Calculated properties

clean Cu₂O(111), Si atom (bonded to 3 C and Cl) of intact adsorbed SiMe3Cl, coverage 0.81 per nm²; r2SCAN ΔSCF on r2SCAN+rVV10 geometries (remark: not checked against measurements; another termination may be more stable; the surface is metastable, as it has a lower form; includes a rearrangement of the slab; at best metastable, as a reacted form is lower); initial-state effect on the Si 2p3/2 CLBE shift, referenced to Si bonded to 3 C and Cl in SiMe3Cl vapor: 1.42 eV